First-principles data

Q: What does DFT (r2SCAN) give for a Ga atom (bonded to 4 O at 1.85 to 1.91 Å) in a-Ga-Zn-O (cation ratio Ga:Zn = 2:1) (quenched structure 8, no defects) (remark: such values missed their lab check; a learned potential made the glass)?
A: The quadrupole coupling C_Q of ⁷¹Ga is 23.1 MHz and the field-gradient asymmetry η is 0.06.

Q: What does HSE06 on r2SCAN geometries give for a Ga atom (bonded to 4 O; 3.87 Å from the defect) at an O vacancy holding one H (charge -1; as H on metal; the missing O was bonded to 3 Ga; nearest metals Ga at 1.7 Å, Ga at 1.7 Å, Ga at 2.0 Å, Ga at 3.3 Å and Ga at 3.3 Å) in amorphous Ga2O3 (a-Ga2O3) (remark: such values missed their lab check; a learned potential made the glass; metals trap two of the electrons; the sign means little, as η is near 1)?
A: The quadrupole coupling C_Q of ⁷¹Ga is -21.6 MHz.

Task: estimate the HSE06 on r2SCAN geometries result for a Ga atom (bonded to 4 O; 3.85 Å from the defect) at an O vacancy (charge 0; the missing O was bonded to 1 In and 2 Ga; nearest metals Ga at 1.3 Å, Ga at 1.8 Å, In at 2.4 Å, Ga at 3.3 Å and Ga at 3.6 Å) in a-In-Ga-O (cation ratio In:Ga = 1:5) (remark: such values missed their lab check; a learned potential made the glass).
Answer: quadrupole coupling C_Q of ⁷¹Ga -17.6 MHz